Computed values

At the PET-OMat-S (machine-learned potential) level, zirconium at the hafnium position in HfSc4N4 [I4/m, tetragonal] (1-in-4 replacement) shows a substitutional energy of 0.05 eV.
According to HISS+SOC, the AlGaP2 (11-20) surface [R-3m, rhombohedral] (3.8 Å thick) has an electron affinity χ of 4.24 eV.
According to HSE06 hybrid DFT, Cr2B [I4/mcm] (remark: doubtful: it includes the strain energy of another functional's geometry) has a formation energy per atom of 0.32 eV per atom.
According to DFT (PBEsol), the vacancy-ordered double perovskite rubidium hexabromopalladate (1 1 0) surface [Fm-3m, cubic] (3.6 Å thick) has an E_vac − E_VBM of 6.29 eV.
According to r2SCAN meta-GGA, a film with its surfaces parallel to the (111) planes of platinum (Pt) (approximately 9 Å thick, with Ni on the outermost Pt sites) has a DOS within ~0.2 eV of EF of 0.789 states/eV per atom, a spin polarisation in the vicinity of the Fermi level of -49.39 % and a maximum local spin moment of 1.014 Bohr magnetons.
According to MACE-MPA-0 (machine-learned potential), Bi2AgSbTe4 [I4/mmm, tetragonal] has a bulk modulus B0 of 40 GPa.
According to v2-sregTM, a nanosheet of BiSb2GaTe6 [P1, triclinic] (2-layer slab) (remark: doubtful) has an electron affinity χ of 4.61 eV.
According to HSE06 hybrid DFT, the (100) surface of CrCo3 [I4/mmm] (3.5 Å film) has a calculated energy gap of 0.00 eV.
At the DFT (PBEsol) level, MoHfSi [Pnma, orthorhombic] shows a calculated energy gap of 0.00 eV.
At the DFT-LDA level, Y5Ge3C [P63/mcm] shows a DOS within ~0.4 eV of EF of 0.567 states/eV per atom.
At the r2SCAN meta-GGA level, a neutral fluorine interstitial defect in CoRuSrO6 [P312, trigonal] (27-atom supercell, referenced to the pure elements) (remark: doubtful) shows an E_form of -0.45 eV.
According to vdW-DF-cx, hydrogen at the oxygen position (site 3 of 9) in Mo2Cu3O9 [P-1, triclinic] (1-in-18 replacement) (remark: doubtful: it includes the strain energy of another functional's geometry) has a substitutional energy of 2.59 eV.
According to r2SCAN meta-GGA, Pt substituting for Pd in MoSi2-type Ti2Pd [I4/mmm] (5.56% Pt) has an a-axis lattice constant of 3.104 angstrom, a lattice parameter c of 9.919 angstrom, a doped-site bond distance d_avg, averaged over the 8 nearest neighbours of 2.727 angstrom and a volume change per atom of -0.027 %.
According to TASK, a neutral Al vacancy in MgY2Al [P4/mmm] (32-atom cell) has a DOS within ~0.4 eV of EF of 0.650 states/eV per atom.
At the PET-OMat-S (machine-learned potential) level, neutral interstitial thorium in Cu2ThBa2Se5 [C2/m, monoclinic] (30-atom supercell, referenced to the pure elements) shows an E_form of 3.59 eV.
According to v2-sregTM, the (001) surface of Au2Ag3 [Immm] (21.5 Å film) has a work function φ of 4.14 eV.
According to HSE06 hybrid DFT, the (001) surface of Ti2TaGe6 [C222] (13.5 Å film) (remark: doubtful: it includes the strain energy of another functional's geometry) has a surface energy γ of 1.82 J/m^2.
At the MACE-MPA-0 (machine-learned potential) level, GaScMg [P6_3/mmc, hexagonal] shows a formation energy per atom of -0.39 eV per atom.
According to HSE06 hybrid DFT, the SnTa2O6 (1 1 0) surface [C2/m, monoclinic] (10.6 Å thick) has a mean nearest-neighbour (NN) spacing of 1.918 angstrom, a separation of the film's two opposite outermost atomic planes of 10.63 angstrom and a shortest interatomic distance of 1.730 angstrom.
According to HSE06 hybrid DFT, Sr2LaInTe4 [P2/m] has a calculated max. energy gap near EF of 0.497 eV and a calculated electronic gap between occupied and empty levels of 0.497 eV.
At the HSE06 hybrid DFT level, the Al2Rh6B (1 1 1) surface [Fm-3m, cubic] (4.5 Å thick) shows a DOS within ~0.2 eV of EF of 0.820 states/eV per atom.
At the HSE06 hybrid DFT level, the Mo4Ta3 (0001) surface [R-3m, rhombohedral] (19.5 Å thick) shows a work function φ of 3.88 eV.
According to r2SCAN+rVV10, Fe substituting for Ni in NiAgCu2Al6 [P3m1] (1 in 4) has a DOS within ~0.4 eV of EF of 0.214 states/eV per atom.
At the r2SCAN meta-GGA level, SrCaPtAl [R3m] shows an a-axis lattice constant of 4.302 angstrom, a lattice parameter c of 23.73 angstrom, a density of 4.582 g cm⁻³, a mean nearest-neighbour (NN) spacing of 2.860 angstrom and a shortest interatomic distance of 2.484 angstrom.